Li7TaO6 (R3) was studied in r2SCAN with spin–orbit coupling, where its valence spin splitting equals 0.00 meV, its conduction spin splitting equals 6 meV and its conduction spin splitting coefficient α equals 0.08 eV Å.
Within r2SCAN with spin–orbit coupling, the francium rubidium hydride Fr5RbH6 (C2/m) is found to have a valence spin splitting of 0.00 meV, a valence spin splitting coefficient α of 0.00 eV Å, a conduction spin splitting of 0.00 meV and a conduction spin splitting coefficient α of 0.00 eV Å.
Within r2SCAN with spin–orbit coupling, the barium scandium niobium sulfide Ba2ScNbS6 (R-3m) is found to have a valence spin splitting of 0.00 meV, a valence spin splitting coefficient α of 0.00 eV Å, a conduction spin splitting of 0.00 meV and a conduction spin splitting coefficient α of 0.00 eV Å.
Within r2SCAN with spin–orbit coupling, the radium technetium hydride RaTcH9 (P63/mmc) is found to have a valence spin splitting of 0.00 meV, a valence spin splitting coefficient α of 0.00 eV Å, a conduction spin splitting of 0.00 meV and a conduction spin splitting coefficient α of 0.00 eV Å.
Within r2SCAN with spin–orbit coupling, potassium tetrachloroborate (P21/m) is found to have a valence spin splitting of 0.00 meV, a valence spin splitting coefficient α of 0.00 eV Å, a conduction spin splitting of 0.00 meV and a conduction spin splitting coefficient α of 0.00 eV Å.
the sodium thorium bromide Na2ThBr6 (Pnnm) was studied in r2SCAN with spin–orbit coupling, where its valence spin splitting equals 0.00 meV, its valence spin splitting coefficient α equals 0.00 eV Å, its conduction spin splitting equals 0.00 meV and its conduction spin splitting coefficient α equals 0.00 eV Å.
Within r2SCAN with spin–orbit coupling, the rubidium sulfide RbS3 (P-1) is found to have a valence spin splitting of 0.00 meV, a valence spin splitting coefficient α of 0.00 eV Å, a conduction spin splitting of 0.00 meV and a conduction spin splitting coefficient α of 0.00 eV Å.
C15H18N2O3 (P-1) was studied in r2SCAN with spin–orbit coupling, where its valence spin splitting equals 0.00 meV, its valence spin splitting coefficient α equals 0.00 eV Å, its conduction spin splitting equals 0.00 meV and its conduction spin splitting coefficient α equals 0.00 eV Å.
Within r2SCAN with spin–orbit coupling, the rubidium zinc bromide Rb6ZnBr8 (R-3) is found to have a valence spin splitting of 0.00 meV, a valence spin splitting coefficient α of 0.00 eV Å, a conduction spin splitting of 0.00 meV and a conduction spin splitting coefficient α of 0.00 eV Å.
Within r2SCAN with spin–orbit coupling, the sodium silver fluoride NaAg2F3 (Pmmn) is found to have a valence spin splitting of 0.00 meV, a valence spin splitting coefficient α of 0.00 eV Å, a conduction spin splitting of 0.00 meV and a conduction spin splitting coefficient α of 0.00 eV Å.
BeRb2GeSe4 (Fddd) was studied in r2SCAN with spin–orbit coupling, where its valence spin splitting equals 0.00 meV, its valence spin splitting coefficient α equals 0.00 eV Å, its conduction spin splitting equals 0.00 meV and its conduction spin splitting coefficient α equals 0.00 eV Å.
the calcium yttrium nitride Ca3Y3N5 (P-1) was studied in r2SCAN with spin–orbit coupling, where its valence spin splitting equals 0.00 meV, its valence spin splitting coefficient α equals 0.00 eV Å, its conduction spin splitting equals 0.00 meV and its conduction spin splitting coefficient α equals 0.00 eV Å.
NaAg2GaF6 (P21/c) was studied in r2SCAN with spin–orbit coupling, where its valence spin splitting equals 0.00 meV, its valence spin splitting coefficient α equals 0.00 eV Å, its conduction spin splitting equals 0.00 meV and its conduction spin splitting coefficient α equals 0.00 eV Å.
Within r2SCAN with spin–orbit coupling, C3H5N4NaO6 (P21/c) is found to have a valence spin splitting of 0.00 meV, a valence spin splitting coefficient α of 0.00 eV Å, a conduction spin splitting of 0.00 meV and a conduction spin splitting coefficient α of 0.00 eV Å.
Within r2SCAN with spin–orbit coupling, the lithium barium scandium fluoride LiBaScF6 (P-31c) is found to have a valence spin splitting of 0.00 meV, a valence spin splitting coefficient α of 0.00 eV Å, a conduction spin splitting of 0.00 meV and a conduction spin splitting coefficient α of 0.00 eV Å.
Within r2SCAN with spin–orbit coupling, the calcium silver oxide CaAg2O4 (I41/a) is found to have a valence spin splitting of 0.00 meV, a valence spin splitting coefficient α of 0.00 eV Å, a conduction spin splitting of 0.00 meV and a conduction spin splitting coefficient α of 0.00 eV Å.